First-principles data

When MgRh5 (P-62m) (+2% biaxial strain in the (0001) plane, other dimensions held) is calculated with HSE03, the computed energy band gap is 0.00 eV.

When RbAg2H3 (Immm, No. 71) is calculated with r²SCAN, the directionally averaged hole effective mass (harmonic mean) is 0.491 m_e.

We ran LDA on CsRbGeBr2Cl2 (I4mm, No. 107) and found that its incompressibility is 24 GPa.

We ran r²SCAN on Sr2AgSn3 (Cm, No. 8) and found that its computed energy band gap is 0.00 eV.